| Formula | Space group | Method | Result |
|---|---|---|---|
| MgCd3Se2Te2 | Cmm2, orthorhombic | r2SCAN | ΔH_f -0.8 eV per atom |
| MgAg2TiSe4 | I-4, tetragonal | BEEF-vdW | atomic volume 27 Å³ per atom |
| Hf2O | P-3m1, trigonal | r²SCAN+rVV10 | ΔH_f -2.0 eV per atom |
| K2LiRhF6 | Fm-3m, cubic | r2SCAN | median optical excitation energy 12.52 eV |